Task: estimate the r2SCAN+rVV10 result for triclinic YBiO (P-1, no. 2).
Answer: ρ 7.97 g/cm^3, E_compound − E_competing phases 40 meV per atom, cohesive energy of the solid 5.70 eV per atom and DOS at the Fermi level 0.19 per eV per atom